formula & system & functional & remark & isotropic HFCC of ⁷Li [MHz] & ⁷Li dipolar hyperfine coupling T (A∥ = a$_{iso}$ + 2T) [MHz] & C$_{Q}$(⁷Li) [MHz] & spin density integrated over the atom's Voronoi cell [electrons] \\
\hline
monoclinic HfO$_{2}$ & scandium incorporated on the hafnium sublattice complexed with lithium at an interstitial site, charge +1, spin 1/2, about C1 symmetry, nucleus: Li with 5 O at 1.83 to 2.14 Å, 1 Sc at 2.43 Å and 2 Hf at 2.66 to 2.81 Å, part of the defect, 2.14 Å from the atom with the most spin & PBEsol on HSE06 geometries & - & -2.33 & 1.18 & 0.19 & -0.002 \\
alpha-GaN & lithium incorporated on the gallium sublattice complexed with manganese incorporated on the gallium sublattice, charge +1, spin 1/2, about Cs symmetry, nucleus: Li with 3 N at 1.93 to 2.11 Å, part of the defect, 3.01 Å from the atom with the most spin & PBEsol on HSE06 geometries & the ground state is unsure; may not be the lowest state of this charge; may be spin-contaminated & 5.86 & -1.95 & 0.30 & -0.014 \\